Computed values

Task: estimate the PBE0-D3(BJ)/SMD//B3LYP-D4 result for the aqueous oxidation of the Ge-Ge bond of Ge(GeH3)3-GeH3 (a cluster model of germanium) by H2O2 (3 further explicit waters, etchant at 1 mol/L, one-step oxidation) (remark: this method missed its lab check; the change with temperature is unreliable; another saddle is lower in this method; ωB97M-V's barriers for Ge and SiGe are far above those from measured etch rates).
Answer: log10 of the Eyring rate per bond in s⁻¹ (80 °C, 1 mol/L of etchant) -13.1

Task: estimate the LC-ωPBE-D3(BJ)/SMD//B3LYP-D4 result for the OH⁻-induced splitting of the Si–Si linkage in Si(SiH3)3-SiH3 (a molecular model of silicon) in water with N(CH3)4⁺ present (3 additional explicit water molecules, 1 M preassociated etchant, associative pathway) (remark: this method missed its lab check; the change with temperature is unreliable).
Answer: log10 of the Eyring rate per bond in s⁻¹ (80 °C, 1 mol/L of preassociated etchant) -0.2

Task: estimate the ωB97M-V/C-PCM//B3LYP-D4 result for the oxidative attack of Br2 on the Cd–S bond of the Cd(OH)(H2O)2–SH cluster model of CdS in water (explicit solvation by 3 extra waters, 1 molar etchant, oxidation in more than one elementary step) (remark: this method missed its lab check; the change with temperature is unreliable; the metal has fewer neighbors than in many solids, so may react far more easily than its film; the metal may hold too few waters; ωB97M-V's barriers on metals are below measured ones).
Answer: log10 of the Eyring rate per bond in s⁻¹ (80 °C, 1 mol/L of etchant) 7.7

Task: estimate the r2SCAN-D4/SMD//B3LYP-D4 result for the aqueous cleavage of the B-O bond of B(OH)2-OPO(OH)2 (a cluster model of borophosphosilicate glass) by water (helped by H3PO4) (microsolvated by 3 extra waters, 1 mol/L etchant, associative route) (remark: this method missed its lab check; the change with temperature is unreliable).
Answer: log10 of the Eyring rate per bond in s⁻¹ (80 °C, 1 mol/L of etchant) 7.9

Q: What does ωB97M-V/C-PCM//B3LYP-D4 give for OH⁻ attack on a GeH2(SiH3)-SiH3 cluster representing SiGe with Ge–Si bond rupture in aqueous medium (direct reaction in 1 M etchant without forming an adduct, 2 extra explicit solvent waters) (remark: this method missed its lab check; the change with temperature is unreliable; ωB97M-V's barriers for Ge and SiGe are far above those from measured etch rates)?
A: The log10 of the Eyring rate per bond in s⁻¹ (80 °C, 1 mol/L of etchant) is -2.8.

Q: What does DLPNO-CCSD(T)/CBS//B3LYP-D4 plus ωB97M-V/SMD solvation give for the Si-Si bond oxidation of SiH3-SiH3 (silicon cluster model) by H2SO5 in aqueous solution (extra explicit H2O: 3, etchant: 1 M and preassociated, oxidation: single-step) (remark: this method missed its lab check; the change with temperature is unreliable; another saddle is lower in this method)?
A: The log10 of the Eyring rate per bond in s⁻¹ (80 °C, 1 mol/L of preassociated etchant) is -7.9 and the log10 of the Eyring rate per bond in s⁻¹ (130 °C, 1 mol/L of preassociated etchant) is -6.4.

Task: estimate the PBE0-D3(BJ)/SMD//B3LYP-D4 result for the aqueous cleavage of the In-Sb bond of In(OH)2(H2O)-SbH2 (a cluster model of InSb) by HBr (3 further explicit waters, etchant at 1 mol/L, its parts already together, a path on which the metal first binds the new group) (remark: this method missed its lab check; the change with temperature is unreliable; the metal has fewer neighbors than in many solids, so may react far more easily than its film; the metal may hold too few waters; ωB97M-V's barriers on metals are below measured ones).
Answer: log10 of the Eyring rate per bond in s⁻¹ (80 °C, 1 mol/L of preassociated etchant) -6.3

Task: estimate the PBE0-D3(BJ)/SMD//B3LYP-D4 result for the aqueous oxidation of the In-Sb bond of InCl2(H2O)-SbH2 (a cluster model of InSb) by H2O2 (3 further explicit waters, etchant at 1 mol/L, multistep oxidation) (remark: this method missed its lab check; the change with temperature is unreliable; the metal has fewer neighbors than in many solids, so may react far more easily than its film; the metal may hold too few waters; ωB97M-V's barriers on metals are below measured ones).
Answer: log10 of the Eyring rate per bond in s⁻¹ (80 °C, 1 mol/L of etchant) -4.8

Q: What does ωB97M-V/C-PCM//B3LYP-D4 give for the aqueous cleavage of the Al-O bond of Al(OH)F(H2O)-OAl(OH)2(H2O) (a cluster model of Al2O3) by HCl (3 further explicit waters, etchant at 1 mol/L, its parts already together, a path on which the metal first binds the new group) (remark: this method missed its lab check; the change with temperature is unreliable; the metal has fewer neighbors than in many solids, so may react far more easily than its film; the metal may hold too few waters; ωB97M-V's barriers on metals are below measured ones; forms with a further bridge, which can be much lower, were left out)?
A: The log10 of the Eyring rate per bond in s⁻¹ (80 °C, 1 mol/L of preassociated etchant) is 3.6.

Q: What does r2SCAN-D4/SMD//B3LYP-D4 give for the breaking of the Si-N bond by HF2⁻(aq) in SiN_x modeled as the cluster SiF3-NHSiH3 (microsolvated by 2 extra waters, 1 mol/L etchant, associative route) (remark: this method missed its lab check; the change with temperature is unreliable; a deeper minimum may come first, from which it would be higher; ωB97M-V's Si-N barriers are far below those from measured etch rates)?
A: The log10 of the Eyring rate per bond in s⁻¹ (80 °C, 1 mol/L of etchant) is 8.4.

Task: estimate the ωB97M-V/C-PCM//B3LYP-D4 result for the cleavage of the Si-N bond in Si(NH2)F2-NHSiH3 (Si3N4 cluster model) by aqueous HF in the presence of H3PO4 (3 additional explicit water molecules, 1 M preassociated etchant, associative pathway) (remark: this method missed its lab check; the change with temperature is unreliable; probably overstates the barrier, as another protonated group would leave first; ωB97M-V's Si-N barriers are far below those from measured etch rates).
Answer: log10 of the Eyring rate per bond in s⁻¹ (80 °C, 1 mol/L of preassociated etchant) -0.2 and log10 of the Eyring rate per bond in s⁻¹ (160 °C, 1 mol/L of preassociated etchant) 2.4

Task: estimate the r2SCAN-D4/SMD//B3LYP-D4 result for the aqueous cleavage of the Ge-O bond of GeH2(GeH3)-OH (a cluster model of germanium) by acid hydrolysis with H3O⁺ (3 further explicit waters, etchant at 1 mol/L, associative path) (remark: this method missed its lab check; the change with temperature is unreliable; rough, as its top isn't a saddle).
Answer: log10 of the Eyring rate per bond in s⁻¹ (80 °C, 1 mol/L of etchant) 6.9 and log10 of the Eyring rate per bond in s⁻¹ (160 °C, 1 mol/L of etchant) 6.5